{"formula": "monoclinic gallium sesquioxide", "case": "(N_{O} + Si_{Ga}) complex, charge 0, at a 4-fold site of O and a 4-fold site of Ga, Cs symmetry, local vibrational mode: the 2nd highest of 4", "xc": "PBEsol at r²SCAN's lattice", "remark": "its lab check passed, but had no case like this; may lie within the host's longitudinal optical band", "harmonic vibrational wavenumber [cm⁻¹]": 822}
{"formula": "alpha-cristobalite SiO2 (101) surface carrying 4.9 × 10¹⁴ single silanols/cm²", "case": "band of the bend of CH bonded to two C and O (mixed with the umbrella of CH3 bonded to C; 2 modes per cell) at the reacting site after the step O-SiMe3* + AlMe2(OiPr) → O-AlMe(OiPr)* + SiMe4 (earlier: SiMe3(NMe2) binds at O-H and loses NMe2 as HNMe2), A_cell = 1.6 nm²", "xc": "r²SCAN+rVV10", "remark": "such values missed their lab check in r2SCAN+rVV10; the product may have lower forms", "mean harmonic wavenumber weighted by IR intensity [cm⁻¹]": 1372}
{"formula": "β-trisilicon tetranitride", "case": "(Al_{Si} + V_{N}) complex, charge -1, Cs symmetry, local vibrational mode: the highest of 2, mostly of atoms other than the defect's Al, in a phonon gap", "xc": "HSE06 at r²SCAN's lattice", "remark": "its lab check passed, but had no case like this", "harmonic vibrational wavenumber [cm⁻¹]": 829}
{"formula": "adsorbate-free Ir(111)", "case": "band of the C-H stretch of CH3 bonded to N (the higher in wavenumber of 2 such; 4 modes per cell) at the reacting site after the step Hf(NMe2)4 → Hf(NMe2)3* + NMe2*, A_cell = 1.0 nm²", "xc": "rev-vdW-DF2", "remark": "such values missed their lab check in r2SCAN+rVV10; the product may have lower forms", "mean harmonic wavenumber weighted by IR intensity [cm⁻¹]": 2908}
{"formula": "adsorbate-free Al(111)", "case": "band of the rock of CH3 bonded to Al (2 modes per cell) at the reacting site after the step SiMe3* → SiMe2* + Me* (earlier: SiMe3(NMe2) dissociates at its bond to NMe2), A_cell = 1.1 nm²", "xc": "DFT-PBEsol", "remark": "such values missed their lab check in r2SCAN+rVV10; the product may have lower forms", "mean harmonic wavenumber weighted by IR intensity [cm⁻¹]": 625}
{"formula": "bare Cu(111)", "case": "band of the C-H stretch of CH bonded to two C and Ru (5 modes per cell) at the reacting site after the step RuCp2 → Ru(C5H5)* + C5H5*, 0.9 nm² cell", "xc": "rev-vdW-DF2", "remark": "such values missed their lab check in r2SCAN+rVV10; the product may have lower forms", "mean harmonic wavenumber weighted by IR intensity [cm⁻¹]": 3147}
{"formula": "adsorbate-free Ru(0001)", "case": "band of the symmetric Ru-C stretch of CH3 bonded to three Ru (one mode per cell) at the reacting site after the step InMe3 → InMe2* + Me*, A_cell = 1.0 nm²", "xc": "r²SCAN+rVV10", "remark": "such values missed their lab check in r2SCAN+rVV10; the product may have lower forms", "ω_harm [cm⁻¹]": 389, "harmonic band position after H → D exchange [cm⁻¹]": 362}
{"formula": "bare Si(100), with buckled dimers (p(2×2))", "case": "band of the symmetric Hf-Cl stretch of Cl bonded to Hf (one mode per cell) at the reacting site after the step HfCl3* → HfCl2* + Cl* (earlier: HfCl4 dissociates at its bond to Cl), 1.2 nm² cell", "xc": "DFT-PBEsol", "remark": "the product may have lower forms", "ω_harm [cm⁻¹]": 382}
{"formula": "bare Mo(110)", "case": "band of the symmetric C-H stretch of CH3 bonded to Si (one mode per cell) at the reacting site after the step SiHMe3 → SiMe3* + H*, 1.1 nm² cell", "xc": "DFT-PBEsol", "remark": "such values missed their lab check in r2SCAN+rVV10; the product may have lower forms", "ω_harm [cm⁻¹]": 2937}
{"formula": "2H-MoS2", "sg": "P63/mmc", "case": "O on S's site next to P on S's site, 2H polytype, at the measured lattice, charge -1, C3v symmetry, local vibrational mode: the highest of 3", "xc": "DFT-r2SCAN", "harmonic vibrational wavenumber [cm⁻¹]": 556, "harmonic LVM frequency with the defect's ¹⁶O replaced by ¹⁸O [cm⁻¹]": 530}
{"formula": "2H-WS2", "sg": "P63/mmc", "case": "vacancy of W next to interstitial H, 2H polytype, at the measured lattice, charge 0, Cs symmetry, local vibrational mode: the 2nd highest of 3, a bend or wag of H across its bond to S", "xc": "DFT-r2SCAN", "harmonic vibrational wavenumber [cm⁻¹]": 711, "wavenumber ν̃ in the harmonic approximation for ²H on the defect's H site [cm⁻¹]": 514, "harmonic vibrational wavenumber after ³²S → ³⁴S substitution of one S atom 1.35 Å from the H of the defect [cm⁻¹]": 711}
{"formula": "3C-carborundum", "sg": "#216", "case": "C_{i}, 3C polytype, charge 0, D2d symmetry, local vibrational mode: the highest of 2, mainly a stretch of C-C", "xc": "RPBE at r²SCAN's lattice", "remark": "the ground state's spin is unsure", "harmonic vibrational wavenumber [cm⁻¹]": 1410}
{"formula": "wurtzite gallium mononitride", "case": "(As_{N} + Be_{Ga}) complex, charge 0, Cs symmetry, local vibrational mode: the highest of 2, in a phonon gap", "xc": "PBEsol at r²SCAN's lattice", "remark": "its lab check passed, but had no case like this", "harmonic vibrational wavenumber [cm⁻¹]": 408}
{"formula": "hydroxylated m-HfO2(-111) (2.3 terminal OH and 2.3 μ-OH per nm²)", "case": "band of the Hf-O stretch of OH bonded to two Hf (one mode per cell) at the reacting site before the step O-MoF5* + H2O → O-MoF4(OH)* + HF (earlier: MoF6 binds at O-H and loses F as HF), A_cell = 1.3 nm²", "xc": "r²SCAN+rVV10", "remark": "such values missed their lab check in r2SCAN+rVV10; other bonds also changed, which the equation doesn't show; less sure, as it couples to atoms that were held", "ω_harm [cm⁻¹]": 530, "harmonic band position after H → D exchange [cm⁻¹]": 485}
{"formula": "amorphous InGaZnO4 with 6.9 OH/nm²", "case": "band of the antisymmetric C-H stretch of CH2 bonded to C and O (3 modes per cell) at the reacting site after the step O-H* + Si(OEt)4 → O-Si(OEt)3* + EtOH, A_cell = 1.2 nm²", "xc": "rev-vdW-DF2", "remark": "such values missed their lab check in r2SCAN+rVV10; one small patch, and a learned potential made the glass; the product may have lower forms", "mean harmonic wavenumber weighted by IR intensity [cm⁻¹]": 2961}
{"formula": "cubic (zinc-blende) ZnS(110) with H2S adsorbed two-thirds molecularly and one-third dissociatively as SH and H, at one molecule per surface Zn site", "case": "band of the free S-H stretch of hydrogen-bonded SH2 bonded to Zn (one mode per cell) at the reacting site before the step S-H* + HfCl4 → S-HfCl3* + HCl, A_cell = 1.2 nm²", "xc": "r²SCAN+rVV10", "ω_harm [cm⁻¹]": 2642, "harmonic band position after H → D exchange [cm⁻¹]": 1897}